Cu3AuS2 [R-3m]
functional: r2SCAN shifted to the HSE06 gap
n(E ⊥ c) at 589 nm: 2.70
refractive index for 589 nm light polarised parallel to the c-axis: 2.83

Ba₂IBrF₂ [P4mm, #99]
functional: r2SCAN shifted to the HSE06 gap+SOC
n(E ⊥ c) at 589 nm: 1.87
refractive index for 589 nm light polarised parallel to the c-axis: 1.85

C₈H₄B₂S₆ [P2₁/c, #14]
functional: r2SCAN+rVV10 shifted to the HSE06 gap
refractive index at 589 nm for light polarized along b: 1.82
589 nm refractive index for polarization 17° off the c-axis: 2.12
refractive index at 589 nm in a direction 16° from the a axis: 2.58

Au₃AsS₃ [R3c, #161]
functional: r2SCAN shifted to the HSE06 gap
n(E ⊥ c) at 589 nm: 3.24
refractive index for 589 nm light polarised parallel to the c-axis: 3.17

C₈H₁₄ClN₃O₄S [P2₁, #4]
functional: r2SCAN+rVV10 shifted to the HSE06 gap
refractive index at 589 nm for light polarized along b: 1.72
refractive index at 589 nm in a direction 31° from the a axis: 1.74
589 nm refractive index for polarization 39° off the c-axis: 1.75

FeNaP₂O₆F₂ [P2₁/c, #14]
functional: r2SCAN+U shifted to the HSE06 gap
refractive index at 589 nm in a direction 44° from the a axis: 1.65
refractive index at 589 nm for light polarized along b: 1.65
589 nm refractive index for polarization 38° off the c-axis: 1.66

SmO₂H₂Cl [Pnma, #62]
functional: r2SCAN shifted to the HSE06 gap
index of refraction along a at a wavelength of 589 nm: 1.83
refractive index at 589 nm for light polarized along b: 1.84
refractive index for 589 nm light polarised parallel to the c-axis: 1.81

lithium iron oxide (LiFe₃O₄) [P-1, #2]
functional: r2SCAN+U shifted to the HSE06 gap
589 nm refractive index for polarization 43° off the c-axis: 1.97
refractive index at 589 nm in a direction 43° from the a axis: 2.44
refractive index at 589 nm in a direction 46° from the b axis: 3.06

C₁₄H₁₀BrMnN₂O₃S [P-1, #2]
functional: r2SCAN+rVV10 shifted to the HSE06 gap
589 nm refractive index for polarization 45° off the c-axis: 1.77
refractive index at 589 nm in a direction 34° from the b axis: 2.07
589 nm refractive index for polarization 46° off the c-axis: 2.18

silver chromium oxide (Ag₂Cr₂O₇) [P-1, #2]
functional: r2SCAN shifted to the HSE06 gap
589 nm refractive index for polarization 32° off the c-axis: 2.51
refractive index at 589 nm in a direction 15° from the b axis: 2.87
refractive index at 589 nm in a direction 19° from the a axis: 3.17

cobalt fluoride (CoF₃) [C222, #21]
functional: r2SCAN+U shifted to the HSE06 gap
index of refraction along a at a wavelength of 589 nm: 1.69
refractive index at 589 nm for light polarized along b: 1.70
refractive index for 589 nm light polarised parallel to the c-axis: 1.65
measured: CoF3 (R-3c): refractive index = 1.703 (at 589 nm, in the basal plane), refractive index = 1.726 (at 589 nm, along c)

Al(NO3)(SeO4)·7H2O [P-1]
functional: r2SCAN+rVV10 shifted to the HSE06 gap
n(589 nm) nearly ⊥ bc: 1.49
589 nm refractive index for polarization 18° off the c-axis: 1.59
refractive index at 589 nm in a direction 19° from the b axis: 1.59

Ca₂SiO₄ [C2/c, #15]
functional: r2SCAN shifted to the HSE06 gap
589 nm refractive index for polarization 7° off the c-axis: 1.71
refractive index at 589 nm for light polarized along b: 1.72
n(589 nm) nearly ⊥ bc: 1.73
measured: Ca2SiO4 (α, P63/mmc): refractive index = 1.724 (at 589 nm, in the basal plane)

Ca3AlAs3 [Pnma]
functional: r2SCAN shifted to the HSE06 gap
index of refraction along a at a wavelength of 589 nm: 3.38
refractive index at 589 nm for light polarized along b: 3.39
refractive index for 589 nm light polarised parallel to the c-axis: 3.39

PdSc3O6 [R-3]
functional: r2SCAN shifted to the HSE06 gap
n(E ⊥ c) at 589 nm: 2.35
refractive index for 589 nm light polarised parallel to the c-axis: 2.38

SrLuCuSe2S [Cmcm]
functional: r2SCAN shifted to the HSE06 gap
index of refraction along a at a wavelength of 589 nm: 2.73
refractive index at 589 nm for light polarized along b: 2.66
refractive index for 589 nm light polarised parallel to the c-axis: 2.69

CaB₂O₈H₈ [P-1, #2]
functional: r2SCAN+rVV10 shifted to the HSE06 gap
refractive index at 589 nm in a direction 51° from the a axis: 1.57
589 nm refractive index for polarization 44° off the c-axis: 1.58
refractive index at 589 nm for light polarized along b: 1.59
measured: refractive index = 1.572 (frolovite, at 589 nm)

ordered Cu₂Cd₀.₅Zn₀.₅SnS₄ [P-42m, #111]
functional: r2SCAN shifted to the HSE06 gap
n(E ⊥ c) at 589 nm: 2.98
refractive index for 589 nm light polarised parallel to the c-axis: 3.15

rubidium terbium erbium selenide (Rb₂TbErSe₄) [P2/m, #10]
functional: r2SCAN+rVV10 shifted to the HSE06 gap
n(589 nm, E ⊥ ab): 2.32
refractive index at 589 nm for light polarized along b: 2.46
index of refraction along a at a wavelength of 589 nm: 2.46

SrV2F12 [P-4m2]
functional: r2SCAN+rVV10 shifted to the HSE06 gap
n(E ⊥ c) at 589 nm: 1.69
refractive index for 589 nm light polarised parallel to the c-axis: 1.66

Bi2O2S [Pnnm]
functional: r2SCAN shifted to the HSE06 gap
index of refraction along a at a wavelength of 589 nm: 3.31
refractive index at 589 nm for light polarized along b: 3.10
refractive index for 589 nm light polarised parallel to the c-axis: 3.42

C16H19N2Sb [P-1]
functional: r2SCAN+rVV10 shifted to the HSE06 gap
refractive index at 589 nm in a direction 23° from the a axis: 1.78
589 nm refractive index for polarization 62° off the c-axis: 2.01
589 nm refractive index for polarization 34° off the c-axis: 2.03

beryllium arsenide (BeAs₂) [P2₁/c, #14]
functional: r2SCAN shifted to the HSE06 gap
refractive index for 589 nm light polarised parallel to the c-axis: 3.35
refractive index at 589 nm for light polarized along b: 3.50
n(589 nm) for E ⊥ bc: 3.65

SrCaCd2O4 [Cmmm]
functional: r2SCAN shifted to the HSE06 gap
index of refraction along a at a wavelength of 589 nm: 2.29
refractive index at 589 nm for light polarized along b: 2.28
refractive index for 589 nm light polarised parallel to the c-axis: 2.28